First-principles data

1. FrAt in No. 221, point defect Br_At, 1 of 16 replaced: DD-RSH-CAM computed maximum bandgap in the neighbourhood of the Fermi energy 4.423 eV, computed ε(lowest unoccupied) − ε(highest occupied) 4.423 eV
2. Ba2CaTaO6 in No. 12, (010) surface plane, 11.9 Å thick film: HSE06 computed electronic band gap 0.00 eV
3. Ti3WIr2, slab cut parallel to the (110) plane, around 9 Å thick, {110} surface in the parent cubic setting: HSE06 computed electronic band gap 0.00 eV
4. YBiV2O8 in No. 119, (100) surface plane, 3.6 Å thick film: r2SCAN+rVV10 surface energy per unit area 0.69 J m⁻²